Computed values

| crystal | symmetry | system | functional | remark | result |
|---|---|---|---|---|---|
| molybdenum carbide (Mo$_{4}$C$_{3}$) | R3m | neutral vacant Mo site (site 1 of 4), supercell of 28 atoms | r2SCAN+SOC | - | density of states N(E) averaged over approximately E$_{F}$ ± 0.4 eV 0.536 states/eV per atom |
| ordered Zr$_{0.5}$Ti$_{0.5}$Si$_{2}$(100) surface | Pmma | slab thickness = 5.4 Å | PBEsol | - | γ$_{surf}$ 1.89 J m⁻² |
| intermetallic Ta$_{3}$Mo$_{4}$ | I4/mmm | - | PBEsol | without LO-TO splitting | top zone-centre optical mode 274 1/cm |
| scandium niobium oxide (ScNb$_{2}$O$_{6}$) | P2$_{1}$/c | (001) surface, slab thickness = 5.7 Å | HSE06 | - | work function Φ 4.99 eV |